Simulation summary

Formula, Method, Remark, "Formation energy relative to CH4(g), NH3(g) and H2(g) [eV]"
CNC(CH2)NC adsorbed on Ru(0001), RPBE//rev-vdW-DF2, the same calculation in rev-vdW-DF2 missed its lab check, 7.41